Fe$_2$Ni$_8$Cu (C2/m, #12) by DFT-r2SCAN → 3d-projected local density of states at the Fermi level per eV per iron atom 0.49, 3d-projected local density of states at the Fermi level per eV per nickel atom 0.88, 3d-projected local density of states at the Fermi level per eV per copper atom 0.21
Ni$_4$PdPt (Pmmm, #47) by DFT-r2SCAN → 3d-projected local density of states at the Fermi level per eV per nickel atom 1.28, 4d-projected local density of states at the Fermi level per eV per palladium atom 0.66, 5d-projected local density of states at the Fermi level per eV per platinum atom 0.50
BaSrAl$_4$ (F$\bar{4}$3m, #216) by DFT-r2SCAN → 5d-projected local density of states at the Fermi level per eV per barium atom 0.51, 4d-projected local density of states at the Fermi level per eV per strontium atom 0.43, 3p-projected local density of states at the Fermi level per eV per aluminum atom 0.38
Hf2Zr3Rh3 (Immm) by DFT-r2SCAN → 5d-projected local density of states at the Fermi level per eV per hafnium atom 0.94, 4d-projected local density of states at the Fermi level per eV per zirconium atom 0.86, 4d-projected local density of states at the Fermi level per eV per rhodium atom 0.65
CoVTe4 (P2/m) by r2SCAN+rVV10 → 3d-projected local density of states at the Fermi level per eV per cobalt atom 0.88, 3d-projected local density of states at the Fermi level per eV per vanadium atom 0.96, 5s-projected local density of states at the Fermi level per eV per tellurium atom 0.015, 5p-projected local density of states at the Fermi level per eV per tellurium atom 0.43
BaCa$_7$Mg$_5$ (Imm2, #44) by DFT-r2SCAN → 5d-projected local density of states at the Fermi level per eV per barium atom 1.38, 3d-projected local density of states at the Fermi level per eV per calcium atom 0.81
Ca$_2$In (Pnma, #62) by DFT-r2SCAN → 3d-projected local density of states at the Fermi level per eV per calcium atom 0.44, 5s-projected local density of states at the Fermi level per eV per indium atom 0.006, 5p-projected local density of states at the Fermi level per eV per indium atom 0.97
La$_5$SnBi$_4$ (I4/m, #87) by r2SCAN+rVV10 → 5d-projected local density of states at the Fermi level per eV per lanthanum atom 0.30, 4f-projected local density of states at the Fermi level per eV per lanthanum atom 0.089, 5s-projected local density of states at the Fermi level per eV per tin atom 0.005, 5p-projected local density of states at the Fermi level per eV per tin atom 1.59, 6s-projected local density of states at the Fermi level per eV per bismuth atom 0.003, 6p-projected local density of states at the Fermi level per eV per bismuth atom 0.31